Simulation summary

ZnPbP14 in Pnma was studied in r²SCAN, where its conduction-band effective mass along b equals 0.55 m_0, its electron effective mass along c equals 1.4 m_0 and its electron m* (∥ a) equals 3.2 m_0.
simmonsite AlLiNa2F6 was studied in r²SCAN, where its electron effective mass me* at 7° from a equals 0.59 m_0 and its effective mass of electrons in the plane perpendicular to that direction equals 0.60 m_0.
Within r2SCAN+rVV10, CdPb2O2F2 in C2/m is found to have an electron effective mass m* along a direction tilted 4° from the reciprocal axis a* of 0.38 m_0, a conduction-band effective mass along b of 0.53 m_0 and an effective electron mass at 4° to the c direction of 0.66 m_0.
SnNiF6 in C2/m was studied in r2SCAN+U, where its conduction-band effective mass along b equals 0.56 m_0 and its effective mass of electrons in the plane perpendicular to that direction equals 0.62 m_0.
Rb5Li6B11O22 in C2 was studied in r²SCAN, where its conduction-band effective mass along b equals 0.60 m_0, its electron effective mass me* at 5° from a equals 0.61 m_0 and its electron effective mass at 5° from the normal to the ab plane equals 0.77 m_0.
Within r2SCAN+U, FeLiGeO4 in Imma is found to have a conduction-band effective mass along b of 1.0 m_0, an electron m* (∥ a) of 21 m_0 and an electron effective mass along c of 29 m_0.
Within r2SCAN+rVV10, Ga3AsTe3 in Pmn21 is found to have an electron m* (∥ a) of 0.16 m_0, an electron effective mass along c of 0.21 m_0 and a conduction-band effective mass along b of 0.46 m_0.
Within r2SCAN+rVV10, YCsP2Se7 in C2 is found to have an electron effective mass m* along a direction tilted 9° from the reciprocal axis a* of 0.30 m_0, a conduction-band effective mass along b of 0.49 m_0 and an effective electron mass at 9° to the c direction of 3.0 m_0.
Within r2SCAN+U, MoVSrO6 in P1 is found to have an electron effective mass me* at 6° to [110] of 3.2 m_0 and an electron effective mass me* at 7° to [1−10] of 6.5 m_0.
MnCuRbBr6 in C2 was studied in r2SCAN+U+rVV10, where its conduction-band effective mass along b equals 0.93 m_0 and its electron effective mass m* along a direction tilted 17° from the reciprocal axis a* equals 39 m_0.
Mn4P3O12 in P-1 was studied in r2SCAN+U, where its electron effective mass along [101] equals 4.7 m_0.
Al2GeO4 in Ama2 was studied in r²SCAN, where its conduction-band effective mass along b equals 0.98 m_0, its electron m* (∥ a) equals 0.99 m_0 and its electron effective mass along c equals 1.2 m_0.